{"formula": "Rb1 S2 Tm1", "sg": "No. 166", "xc": "r²SCAN+rVV10", "maximum phonon wavenumber [cm-1]": 302, "highest longitudinal-optic mode frequency at the Brillouin zone centre [cm-1]": 302, "average phonon wavenumber [cm-1]": 163, "Debye temperature from the mean phonon frequency [K]": 312, "maximum phonon gap width Δω_max [cm-1]": 37, "zero-point vibrational energy (ZPVE) [meV per atom]": 30.3}
{"formula": "La1 Mn2 O12 Sr3 Ti2", "sg": "No. 166", "xc": "r²SCAN+U", "remark": "has imaginary modes; without LO-TO splitting", "highest Γ-point phonon frequency [cm-1]": 832}
{"formula": "Cd3BeTe4", "sg": "I-42m", "xc": "r²SCAN and r²SCAN+rVV10", "remark": "signs depend on the cell's orientation", "bare electronic contribution to r41 [pm/V]": 3.32, "bare electronic contribution to r63 [pm/V]": 3.24}
{"formula": "Hf1 In3 Sc3 Se8", "sg": "No. 166", "case": "at 300 K", "xc": "r²SCAN+rVV10", "lattice thermal conductivity κL in the a direction [W/(m·K)]": 0.99, "κph ∥ b [W/(m·K)]": 0.99, "lattice thermal conductivity κl in the c direction [W/(m·K)]": 0.42}